First-principles data

C16H10Se4 (P21/c) was studied in r²SCAN with spin–orbit coupling, where its valence spin splitting equals 0.00 meV, its valence spin splitting coefficient α equals 0.00 eV Å, its conduction spin splitting equals 0.00 meV and its conduction spin splitting coefficient α equals 0.00 eV Å. Within r2SCAN, Ni3Al2 (P63/mmc) is found to have a mean Bader charge (Ni) of -1.25 e and a mean Bader charge (Al) of 1.87 e.